First-principles data

Calculations on a BPO4NH3(11-20) slab [No. 143] with r2SCAN+D4 yield a surface energy per unit area of 0.8 J/m^2. With r2SCAN+U, we obtain for Y3CuO6 [No. 2] a magnetic moment per atom of 0.0 μB/atom. With r²SCAN, we obtain for Ba3Ga3Sn2SbO14 [No. 150] an E_f of -2.2 eV per atom. With r²SCAN, we obtain for BeSiN2 [Pna21] an atomic volume of 8 Å^3/atom. Calculations on CuPt7Sn8Te8 [No. 1] with r2SCAN+rVV10 yield an atomic volume of 23 Å^3/atom. Calculations on Ga2N [R3m] with r²SCAN yield a magnetic moment per atom of 0.0 μB/atom. With r²SCAN, we obtain for Sr2Ca3C3P2 [Pnma] an E_f of -0.8 eV per atom. Calculations on MnGaN2 [No. 122] with HSE06 yield a calculated band gap of 0.4 eV. Calculations on a Zr2TaRe3(21-31) slab [No. 166] with r²SCAN yield a surface energy per unit area of 3.0 J/m^2. Calculations on K4Ba4Pt15 [No. 160] with r²SCAN yield an atomic volume of 21 Å^3/atom. Calculations on Ti5B6 [No. 65] with PBEsol yield an E_f of -0.9 eV per atom. With the study of doping limits (r2SCAN, against HSE06's band edges), we obtain for La3InSe6 [No. 18] a p-type dopability limit above the valence band edge of 0.09 eV and an E_CBM − E_pin for n-type doping of -0.18 eV. With r2SCAN+rVV10, we obtain for BaLa6ThAs7S [No. 123] an E_f of -1.9 eV per atom. Calculations on CuAu-ordered copper indium disulfide [No. 115] with r²SCAN yield a magnetic moment per atom of 0.0 μB/atom. With r²SCAN, we obtain for LiLuMg6 [No. 215] an E_f of 0.0 eV per atom. Calculations on Sc6GeC2Se3 [C2/m] with r²SCAN yield a mass density of 4.67 g cm⁻³, an energy relative to competing phases of 63 meV/atom, a cohesive energy (E_coh) of 5.58 eV per atom and a density of states at the Fermi energy of 0.10 per eV per atom. Calculations on Ti12Rh8Au5 [No. 139] with r²SCAN (remark: with spin-orbit coupling) yield an energy relative to competing phases of 41 meV/atom. With r²SCAN, we obtain for Fe21Ge4BAs3 [No. 164] a magnetic moment per atom of 1.9 μB/atom. With r²SCAN, we obtain for Ca4Bi6O13 [No. 38] a modulus of rigidity (G) of 29 GPa and a Young's modulus of 76 GPa. Calculations on a CrB-type ZrPt(111) slab with r²SCAN yield a work function Φ of 4.0 eV. Calculations on ZnGa2SnN4 [No. 7] with r2SCAN+rVV10 yield an atomic volume of 12 Å^3/atom. With r²SCAN, we obtain for Hf3Ta2C5 [Immm] a modulus of rigidity (G) of 219 GPa and a Young's modulus of 523 GPa. Calculations on a neutral O vacancy in orthorhombic LaYO3 [Pnma] with HSE06 yield a net magnetic moment of the vacancy supercell relative to the pristine supercell of 0.00 μ_B. Calculations on interstitial Cu in kyanite (Al2SiO5) [P-1] with the study of a defect (r2SCAN, against HSE06's band edges) yield a formation energy of the defect with the Fermi level at mid-gap, under growth conditions that favour it of 3.97 eV and an E_f(Cu_i) at EF = E_VBM + Eg/2 with μ_Cu at its elemental value of 3.97 eV. Calculations on Pm2Y2O5Se [No. 164] with HSE06 (remark: 4f levels left out) yield a calculated band gap of 3.2 eV. With r2SCAN+rVV10, we obtain for Ca6Sn13Te20 [No. 123] a bulk modulus B of 42 GPa. Calculations on RhSi [Pnma] with r²SCAN yield an E_f of -0.8 eV per atom. When RhSi (P213) is measured, the formation enthalpy is -122.17 kJ/mol. Calculations on FeAs3 [No. 14] with r²SCAN yield an atomic volume of 17 Å^3/atom. With r²SCAN, we obtain for CdGe(SO4)2 [C2/m] an atomic volume of 13 Å^3/atom. With r²SCAN, we obtain for VWNi2B2 [No. 31] an E_f of -0.5 eV per atom. Calculations on CuTa15Si6N24 [No. 189] with r²SCAN yield a calculated band gap of 0.0 eV. Calculations on Y12Co5Al [Immm] with r²SCAN yield an E_f of -0.1 eV per atom.